We ran r²SCAN on B in place of Ge at the interface of TiGe2(010) on Ge(001) (1.24×10¹⁴ per cm²) (remark: another sort of site lies lower; the Fermi level reaches a band edge; an idealized interface; this method failed its lab check) and found that its electron Schottky barrier height shift, doped minus undoped is -0.01 eV.